With PBEsol, we obtain for orthorhombic O₄S₃Y₄ (Amm2, no. 38) a S-wave velocity of the polycrystalline material of 3.190 km s⁻¹ and a Debye temperature from elastic wave velocities of 417.1 K.
Calculations on Tl2PdHgI6 (C2/m) with PBEsol yield a S-wave velocity of the polycrystalline material of 0.908 km s⁻¹ and a Debye temperature from elastic wave velocities of 90.88 K.
Calculations on tetragonal BrO₄Sb₃ (P4/mmm, no. 123) with PBEsol yield a S-wave velocity of the polycrystalline material of 2.538 km s⁻¹ and a Debye temperature from elastic wave velocities of 332.3 K.
Calculations on tetragonal Al₃FeMnZn (I4/mmm, no. 139) with PBEsol yield a S-wave velocity of the polycrystalline material of 3.476 km s⁻¹ and a Debye temperature from elastic wave velocities of 494.8 K.
Calculations on rhombohedral Gd₃O₁₂Sc₃Te (R3, no. 146) with MACE-MPA-0 (machine-learned potential) yield a S-wave velocity of the polycrystalline material of 3.205 km s⁻¹ and a Debye temperature from elastic wave velocities of 451.8 K.
With PET-MAD-S 1.6 (machine-learned potential), we obtain for FrKBrCl (P2/m) a S-wave velocity of the polycrystalline material of 1.303 km s⁻¹ and a Debye temperature from elastic wave velocities of 125.6 K.
With PBEsol, we obtain for trigonal B₂GaNP₂ (P3m1, no. 156) a S-wave velocity of the polycrystalline material of 5.766 km s⁻¹ and a Debye temperature from elastic wave velocities of 834.2 K.
With MACE-MPA-0 (machine-learned potential), we obtain for cubic CaO₄Sr₃ (P4̄3m, no. 215) a S-wave velocity of the polycrystalline material of 2.268 km s⁻¹ and a Debye temperature from elastic wave velocities of 273.3 K.
With MACE-MPA-0 (machine-learned potential), we obtain for monoclinic AsCd₂PSb₂Si₂ (C2, no. 5) a S-wave velocity of the polycrystalline material of 1.935 km s⁻¹ and a Debye temperature from elastic wave velocities of 215.8 K.
With PBEsol, we obtain for rhombohedral GeSi₁₃ (R3m, no. 160) a S-wave velocity of the polycrystalline material of 4.869 km s⁻¹ and a Debye temperature from elastic wave velocities of 589.3 K.
Calculations on orthorhombic Ba₂CaSrTe₄ (Cmmm, no. 65) with SevenNet-0 (machine-learned potential) yield a S-wave velocity of the polycrystalline material of 1.599 km s⁻¹ and a Debye temperature from elastic wave velocities of 155.9 K.
With PET-OMAD-S (machine-learned potential), we obtain for tetragonal AgGa₂LiTe₄ (I4̄, no. 82) a S-wave velocity of the polycrystalline material of 1.687 km s⁻¹ and a Debye temperature from elastic wave velocities of 181.8 K.
With PBEsol, we obtain for triclinic Lu₃S₈Sc (P1, no. 1) a S-wave velocity of the polycrystalline material of 2.529 km s⁻¹ and a Debye temperature from elastic wave velocities of 308.1 K.
Calculations on FrTlIBr (P2/m) with PBEsol yield a S-wave velocity of the polycrystalline material of 0.987 km s⁻¹ and a Debye temperature from elastic wave velocities of 92.15 K.
Calculations on triclinic AlCdGaNa₂Se₈Zn₃ (P1, no. 1) with PBEsol yield a S-wave velocity of the polycrystalline material of 1.830 km s⁻¹ and a Debye temperature from elastic wave velocities of 209.2 K.
With HSE06, we obtain for tetragonal AuIrSc₄ (P4/mmm, no. 123) a S-wave velocity of the polycrystalline material of 2.271 km s⁻¹ and a Debye temperature from elastic wave velocities of 275.4 K.